With EAM (force field), we obtain for the (110) face of Pt3Ni intermetallic in Pmmm (6.6 Å thick film) a surface energy of 2.26 J/m². With DFT-LDA, we obtain for the (010) face of calcium lead tin oxide Ca2PbSnO6 in P21/c (11.6 Å thick film) (remark: doubtful: it includes the strain energy of another functional's geometry) a surface energy of 1.41 J/m². With r2SCAN+SOC, we obtain for the (110) surface of CaPb in P4/mmm (5.0 Å film) (remark: doubtful: it includes the strain energy of another functional's geometry) a surface energy of 0.47 J/m². Calculations on the (010) face of In1 S1 Te1 in P21/c (10.4 Å thick film) with HSE06 hybrid DFT (remark: doubtful: it includes the strain energy of another functional's geometry) yield a surface energy of 0.16 J/m². Calculations on the (001) face of calcium silver phosphide CaAg4P2 in P42/mnm (8.2 Å thick film) with PET-OMat-S (machine-learned potential) yield a surface energy of 0.63 J/m². Calculations on the (010) surface of YNbO4 in P2/c (5.4 Å film) with DFT-LDA (remark: doubtful: it includes the strain energy of another functional's geometry) yield a surface energy of 1.80 J/m². Calculations on the (100) face of Ru5Rh intermetallic in C2/m (14.1 Å thick film) with HSE06 hybrid DFT (remark: doubtful: it includes the strain energy of another functional's geometry) yield a surface energy of 3.28 J/m². With vdW-DF-C09, we obtain for the (100) face of FeRh2Pt intermetallic in I-4m2 (7.6 Å thick film) (remark: doubtful: it includes the strain energy of another functional's geometry) a surface energy of 2.91 J/m². Calculations on the (110) face of ruthenium tungsten oxide RuWO5 in Pmma (4.0 Å thick film) with r2SCAN+rVV10 yield a surface energy of 1.60 J/m². With PET-OMat-S (machine-learned potential), we obtain for the (11-20) surface of BaMgAuZn in R3m (4.7 Å film) a surface energy of 0.51 J/m². Calculations on the (110) face of ScZrZn2 intermetallic in Fm-3m (7.0 Å thick film) with OFR2 (remark: doubtful: it includes the strain energy of another functional's geometry) yield a surface energy of 1.57 J/m². With DFT-LDA, we obtain for the (010) surface of HfGeO4 in P21212 (10.0 Å film) (remark: doubtful: it includes the strain energy of another functional's geometry) a surface energy of 1.50 J/m². Calculations on the (110) surface of chalcopyrite AgGaS2 in I-42d (16.0 Å film) with DFT-LDA (remark: doubtful: it includes the strain energy of another functional's geometry) yield a surface energy of 0.55 J/m². With HSE03, we obtain for the (100) surface of TaNbWSi6 in Fmm2 (4.6 Å film) (remark: doubtful: it includes the strain energy of another functional's geometry) a surface energy of 2.21 J/m². With r2SCAN+D3(BJ), we obtain for the (010) face of zirconium zinc silicide Zr2ZnSi in Amm2 (5.7 Å thick film) a surface energy of 2.54 J/m². Calculations on the (100) face of ordered Ta0.5Nb0.5C in P4/nmm (6.3 Å thick film) with MACE-MPA-0 (machine-learned potential) yield a surface energy of 2.64 J/m². With r2SCAN+rVV10, we obtain for the (110) face of Sr4Mg3Ag intermetallic in P4/mmm (14.3 Å thick film) a surface energy of 0.62 J/m². With r2SCAN+SOC, we obtain for the (110) surface of PbNbF6 in Fm-3m (9.4 Å film) (remark: doubtful: this method may have relaxed the cell to another structure than the given one) a surface energy of 0.11 J/m². With MS0, we obtain for the (110) face of niobium telluride Nb2Te3 in P21/m (9.5 Å thick film) (remark: doubtful: it includes the strain energy of another functional's geometry) a surface energy of 0.88 J/m². With r2SCAN+rVV10, we obtain for the (11-20) face of P1 Sc1 Se1 Zr1 in R3m (7.3 Å thick film) a surface energy of 1.57 J/m². Calculations on the (0001) face of Mg3YSc3 intermetallic in P63/m (5.2 Å thick film) with HSE03 (remark: doubtful: it includes the strain energy of another functional's geometry) yield a surface energy of 1.03 J/m². With SevenNet-0 (machine-learned potential), we obtain for the (100) face of tungsten titanium molybdenum carbide WTi3Mo2C6 in C2/m (13.7 Å thick film) a surface energy of 2.70 J/m². Calculations on the (100) face of KCO2H in Cmcm (8.8 Å thick film) with MACE-MPA-0+D3(BJ) (machine-learned potential) yield a surface energy of 0.39 J/m². Calculations on the (110) surface of B2 ScAg in Pm-3m (9.6 Å film) with PET-OMat-S (machine-learned potential) yield a surface energy of 1.02 J/m².